rhombohedral RuRhPd2 (space group R3m, no. 160) / DFT (r2SCAN) / E_f: 0.07 eV atom⁻¹
trigonal BaGeV2O8 (space group P-3, no. 147) / r²SCAN + spin-orbit coupling / spin-splitting energy ΔE (VB): 0.00 meV / valence-band linear Rashba/Dresselhaus spin-splitting coefficient: 0.00 eV Å / SOC-induced conduction-band spin splitting: 0.00 meV / conduction band spin splitting parameter αc: 0.00 eV Å